A (100)-oriented slab of Al3Ge2Sc2 (thickness ≈ 10 Å, indices referred to the ordered cell, Mg substituted for the outermost Al) was studied in DFT-PBEsol, where its mean NN distance equals 2.649 Å, its thickness d from the bottommost to the topmost atom equals 8.812 Å and its substituent–host nearest-neighbor distance in the film equals 2.699 Å.